Calculated properties

elementary step Si2H6_ad → 2 SiH3_ad on Mo(110) with a Br precoverage of 3.6 × 10¹⁴ atoms/cm², simulation cell of 1.12 nm² in the surface plane; rev-vdW-DF2 (remark: this method missed its lab check on clean surfaces' barriers; an adsorbed state may be short-lived; only an estimate, as no saddle converged; further bonds break past the saddle; the top lies below the separated reactants or products); reverse Ea relative to isolated adsorbed products: 2.13 eV